Within r²SCAN, Ba2RhAgIn6 [P-3m1] is found to have an electric field gradient V_zz at Ba of 1.11 ×10²¹ V/m², a quadrupole asymmetry parameter for barium of 0.00, a size of the Ba NMR quadrupolar coupling C_Q of 6.34 MHz, a highest NQR transition frequency for Ba of 3.17 MHz, an electric field gradient V_zz at Rh of 1.68 ×10²¹ V/m² and a quadrupole asymmetry parameter for rhodium of 0.00.